{"formula": "otherwise H-covered Ge(110)", "case": "reaction Si3H8(g) → SiH(SiH3)2* + H* (dissociative adsorption) at two bonded surface atoms (bare Ge and bare Ge), 1.36 nm² cell", "xc": "transition-state theory on RPBE//r²SCAN+rVV10", "remark": "r2SCAN+rVV10 missed its lab check on barriers", "log10 of the rate of crossing the barrier in s⁻¹ (from the gas at 1 Torr, per free site, 300 °C)": -9.2, "log10 of the rate of crossing the barrier in s⁻¹ (from the gas at 1 Torr, per free site, 400 °C)": -7.8, "log10 of the rate of crossing the barrier in s⁻¹ (from the gas at 1 Torr, per free site, 500 °C)": -6.7}
{"formula": "Si(111) capped by a monolayer of H, one on each topmost Si", "case": "etch step (*Si)3SiF + HF(g) → (*Si)2SiF2 + *SiH (HF breaking the Si-Si back bond), 1.15 nm² supercell", "xc": "transition-state theory on rev-vdW-DF2//r²SCAN+rVV10", "remark": "r2SCAN+rVV10 missed its lab check on barriers", "log10 of the rate of crossing the barrier in s⁻¹ (from the gas at 1 Torr, per free site, 25 °C)": -20.6, "log10 of the rate of crossing the barrier in s⁻¹ (from the gas at 1 Torr, per free site, 250 °C)": -10.5, "log10 of the rate of crossing the barrier in s⁻¹ (from the gas at 1 Torr, per free site, 600 °C)": -5.0, "log10 of the rate constant of crossing the barrier in s⁻¹ (from the adsorbed state, 25 °C)": -15.4, "log10 of the rate constant of crossing the barrier in s⁻¹ (from the adsorbed state, 250 °C)": -3.7}
{"formula": "H-terminated 4H-SiC(000-1) with bilayer steps", "case": "reaction AlCH3(g) + H* → AlH(CH3)* (insertion in a surface bond) at a surface Si atom at a step's edge, 2.62 nm² supercell", "xc": "transition-state theory on RPBE//r²SCAN+rVV10", "remark": "not checked against measurements", "log10 of the rate of crossing the barrier in s⁻¹ (from the gas at 1 Torr, per free site, 1100 °C)": -2.5, "log10 of the rate of crossing the barrier in s⁻¹ (from the gas at 1 Torr, per free site, 1350 °C)": -1.6, "log10 of the rate of crossing the barrier in s⁻¹ (from the gas at 1 Torr, per free site, 1600 °C)": -0.9}
{"formula": "(0001) face of beta-Si3N4 carrying 6.0 NH2 and 6.0 NH groups per square nanometer", "case": "etch step (*N)2(*NH)SiCl + HF(g) → (*N)2SiClF···*NH2 (HF adding across the Si-N back bond (to *NH)), cell area 1.50 nm²", "xc": "transition-state theory on HSE06-D3(BJ)//r²SCAN+rVV10", "remark": "r2SCAN+rVV10 missed its lab check on barriers", "log10 of the rate of crossing the barrier in s⁻¹ (from the gas at 1 Torr, per free site, 250 °C)": -7.4, "log10 of the rate of crossing the barrier in s⁻¹ (from the gas at 1 Torr, per free site, 600 °C)": -3.5, "log10 of the rate constant of crossing the barrier in s⁻¹ (from the adsorbed state, 25 °C)": -16.1, "log10 of the rate constant of crossing the barrier in s⁻¹ (from the adsorbed state, 250 °C)": -3.9, "log10 of the rate constant of crossing the barrier in s⁻¹ (from the adsorbed state, 600 °C)": 2.6}